Simulation summary

| formula | space group | system | theory | magnetic moment [μB/atom] | experiment |
|---|---|---|---|---|---|
| Fe₂Au₅Si | Pbam, No. 55 | lattice fixed to that of Fe₂Rh₅Si | r2SCAN | 0.72 | - |
| FeCo₂Rh | I-4m2, No. 119 | - | v2-sregTM | 1.72 | - |
| MgBeMn2Te4 | Cm | - | HSE06 | 0.00 | - |
| Ni6PtPd | Cm | - | r2SCAN | 0.70 | - |
| VMoO5 | P4/n | - | PBEsol | 0.09 | - |
| Fe5Si | P-3m1 | +1% biaxial strain in the (0001) plane, other dimensions held | WC | 1.61 | - |
| Fe₅Ni₆Ge | C2/m, No. 12 | - | r2SCAN | 1.51 | - |
| Co₃Fe₂Ni₂ | Imm2, No. 44 | pressurized to 15 GPa | r2SCAN | 1.68 | - |
| CoCu2 | P-3m1 | - | PBEsol | 0.49 | - |
| YFe₂Al₂ | I4/mmm, No. 139 | FM spin arrangement | r2SCAN-L | 0.50 | - |
| Ir₂CoAl₄ | P4/mmm, No. 123 | lattice fixed to that of Cu₂CoAl₄ | r2SCAN | 0.08 | - |
| L10 NiFe | P4/mmm | +4.5% shear strain between [001] and [110] | LDA | 1.51 | unstrained Fe0.5Ni0.5 (alloy, Fm-3m): saturation moment per atom 1.56 μB (single crystal, 300 K, disordered, volume magnetization) |